DFT results

Compound; Space group; Case; Method; Remark; Average distance between the defect Al atom and 3 neighboring C atoms [angstrom]
4H-silicon carbide; P6₃mc; aluminum–vacancy defect pair (Al_Si–V_C), 4H, q = -1, Cs symmetry; RPBE at r2SCAN's lattice; the ground state's spin is unsure; 1.997